First-principles data

r2SCAN+D3(BJ) predicts that Sb8Te5S7 (Pm, No. 6) has a volumetric mass density of 5.240 g/cc, a mean nearest-neighbour (NN) spacing of 2.621 angstrom, a length of lattice vector a of 11.42 angstrom, a cell parameter along the b axis of 4.009 angstrom, a lattice constant c of 12.71 angstrom and an angle between the a and c axes of the conventional cell of 90.22 degrees.

DFT-r2SCAN predicts that MnNi2SnN (P4/mmm, No. 123) has a volumetric mass density of 8.418 g/cc, a mean nearest-neighbour (NN) spacing of 2.119 angstrom, a mean Mn–neighbor distance (2 nearest neighbors) of 1.971 angstrom and a mean Ni–neighbor distance (2 nearest neighbors) of 1.954 angstrom.

DFT-r2SCAN gives InAlNSb (P3m1, No. 156) a volumetric mass density of 5.343 g/cc, a mean nearest-neighbour (NN) spacing of 2.156 angstrom, a length of lattice vector a of 3.901 angstrom, a lattice constant c of 6.545 angstrom and an avg. NN distance at the N site (4 neighbors) of 2.206 angstrom.

DFT-r2SCAN gives TiNiGe (P4/nmm) a volumetric mass density of 7.123 g/cc, a mean nearest-neighbour (NN) spacing of 2.488 angstrom, a length of lattice vector a of 3.664 angstrom, a lattice constant c of 6.222 angstrom and an avg. NN distance at the Ti site (9 neighbors) of 2.670 angstrom. As measured, TiNiGe (NiTiSi type, Pnma) has a density of 7.11 g/cm³ (293 K, X-ray density, X-ray diffraction).

DFT-r2SCAN gives WTaGe2Si2 (Cm, No. 8) a volumetric mass density of 10.63 g/cc, a mean nearest-neighbour (NN) spacing of 2.650 angstrom, a length of lattice vector a of 8.766 angstrom, a cell parameter along the b axis of 3.297 angstrom, a lattice constant c of 6.605 angstrom and an angle between the a and c axes of the conventional cell of 112.0 degrees.

DFT-r2SCAN predicts that In3PO7 (R3m, No. 160) has a volumetric mass density of 5.293 g/cc, a mean nearest-neighbour (NN) spacing of 1.798 angstrom, a length of lattice vector a of 8.445 angstrom, a lattice constant c of 7.427 angstrom and an avg. NN distance at the In site (5 neighbors) of 2.128 angstrom.

DFT-r2SCAN predicts that SrGaAs (P3m1, No. 156) has a volumetric mass density of 4.938 g/cc, a mean nearest-neighbour (NN) spacing of 2.800 angstrom, a length of lattice vector a of 4.177 angstrom, a lattice constant c of 5.168 angstrom and an avg. NN distance at the As site (3 neighbors) of 2.630 angstrom.

DFT-r2SCAN gives Ti4C5 (I4/m, No. 87) a volumetric mass density of 4.147 g/cc, a mean nearest-neighbour (NN) spacing of 2.106 angstrom, a length of lattice vector a of 6.911 angstrom, a lattice constant c of 4.217 angstrom and a mean first-shell distance at the C site of 2.143 angstrom.

DFT-r2SCAN gives V2Nb2CN (P3m1, No. 156) a volumetric mass density of 7.055 g/cc, a mean nearest-neighbour (NN) spacing of 2.076 angstrom, a length of lattice vector a of 3.014 angstrom, a lattice constant c of 9.386 angstrom and an avg. NN distance at the V site (3 neighbors) of 2.028 angstrom.

DFT-r2SCAN predicts that RbTcF6 (Fm-3m, No. 225) (+3% biaxial strain in the (110) plane) has a volumetric mass density of 2.350 g/cc, a mean nearest-neighbour (NN) spacing of 1.991 angstrom and a strain perpendicular to the (110) plane of -3.210 %.

DFT-PBEsol predicts that Na4Ni3Pd3 (Cm, No. 8) has a volumetric mass density of 5.268 g/cc, a mean nearest-neighbour (NN) spacing of 2.594 angstrom, a length of lattice vector a of 6.458 angstrom, a cell parameter along the b axis of 9.083 angstrom, a lattice constant c of 6.458 angstrom and an angle between the a and c axes of the conventional cell of 102.2 degrees.

DFT-r2SCAN predicts that Hf3TaN (Pm-3m) has a volumetric mass density of 13.86 g/cc, a mean nearest-neighbour (NN) spacing of 2.404 angstrom, a length of lattice vector a of 4.440 angstrom and an avg. NN distance at the Hf site (2 neighbors) of 2.220 angstrom.

DFT-PBEsol predicts that Ba2SrSc (Pmmm, No. 47) has a volumetric mass density of 3.895 g/cc, a mean nearest-neighbour (NN) spacing of 3.831 angstrom, a length of lattice vector a of 4.518 angstrom, a cell parameter along the b axis of 6.187 angstrom, a lattice constant c of 6.210 angstrom and an avg. NN distance at the Sc site (8 neighbors) of 3.835 angstrom.

DFT-HSE06 gives BaMg2N2 (P-3m1, No. 164) a volumetric mass density of 4.555 g/cc, a mean nearest-neighbour (NN) spacing of 2.334 angstrom, a length of lattice vector a of 3.677 angstrom, a lattice constant c of 6.663 angstrom and an avg. NN distance at the Mg site (4 neighbors) of 2.196 angstrom.

r2SCAN+rVV10 gives Mo2SSe3 (C2/m, No. 12) a volumetric mass density of 6.391 g/cc, a mean nearest-neighbour (NN) spacing of 2.490 angstrom, a length of lattice vector a of 14.04 angstrom, a cell parameter along the b axis of 3.273 angstrom, a lattice constant c of 11.34 angstrom and an angle between the a and c axes of the conventional cell of 113.2 degrees.

DFT-r2SCAN gives Cu6InSb (P-6m2, No. 187) a volumetric mass density of 9.068 g/cc, a mean nearest-neighbour (NN) spacing of 2.608 angstrom, a length of lattice vector a of 5.548 angstrom, a lattice constant c of 4.244 angstrom and an avg. NN distance at the Cu site (12 neighbors) of 2.706 angstrom.

DFT-r2SCAN gives LiNaMoS4 (I-4, No. 82) a volumetric mass density of 2.112 g/cc, a mean nearest-neighbour (NN) spacing of 2.313 angstrom, a length of lattice vector a of 6.239 angstrom, a lattice constant c of 10.26 angstrom and an avg. NN distance at the S site (2 neighbors) of 2.322 angstrom.

DFT-HSE06 predicts that RbKAg2Te2 (P-3m1, No. 164) has a volumetric mass density of 4.868 g/cc, a mean nearest-neighbour (NN) spacing of 3.104 angstrom, a length of lattice vector a of 4.814 angstrom, a lattice constant c of 10.12 angstrom and an avg. NN distance at the K site (12 neighbors) of 3.693 angstrom.

DFT-PBEsol predicts that CsSnTeS2 (P1, No. 1) has a volumetric mass density of 4.164 g/cc, a mean nearest-neighbour (NN) spacing of 2.643 angstrom, a length of lattice vector a of 7.100 angstrom, a cell parameter along the b axis of 7.486 angstrom, a lattice constant c of 7.856 angstrom and a mean nearest-neighbour distance of S of 2.269 angstrom.

DFT-r2SCAN predicts that PdNiSi2 (Pmc21, No. 26) has a volumetric mass density of 6.897 g/cc, a mean nearest-neighbour (NN) spacing of 2.327 angstrom, a length of lattice vector a of 3.380 angstrom, a cell parameter along the b axis of 5.882 angstrom, a lattice constant c of 5.359 angstrom and an avg. NN distance at the Pd site (6 neighbors) of 2.505 angstrom.

DFT-PBEsol predicts that MnFe2Pt3 (P2/m, No. 10) (remark: not the ground state) has a volumetric mass density of 15.23 g/cc, a mean nearest-neighbour (NN) spacing of 2.614 angstrom, a length of lattice vector a of 4.577 angstrom, a cell parameter along the b axis of 2.730 angstrom, a lattice constant c of 6.565 angstrom and an angle between the a and c axes of the conventional cell of 92.19 degrees.

DFT-r2SCAN gives La2Ga3Ge (Pmm2) a volumetric mass density of 6.585 g/cc, a mean nearest-neighbour (NN) spacing of 2.733 angstrom, a length of lattice vector a of 4.267 angstrom, a cell parameter along the b axis of 4.482 angstrom, a lattice constant c of 7.379 angstrom and an avg. NN distance at the Ga site (3 neighbors) of 2.454 angstrom.

DFT-r2SCAN predicts that Zr4In2CO (P-3m1, No. 164) has a volumetric mass density of 7.231 g/cc, a mean nearest-neighbour (NN) spacing of 2.498 angstrom, a length of lattice vector a of 3.323 angstrom, a lattice constant c of 14.95 angstrom and an avg. NN distance at the Zr site (3 neighbors) of 2.298 angstrom.

DFT-r2SCAN predicts that PbGe3Si6 (Imm2) has a volumetric mass density of 4.375 g/cc, a mean nearest-neighbour (NN) spacing of 2.420 angstrom, a length of lattice vector a of 3.977 angstrom, a cell parameter along the b axis of 3.979 angstrom, a lattice constant c of 28.48 angstrom and an avg. NN distance at the Pb site (4 neighbors) of 2.646 angstrom.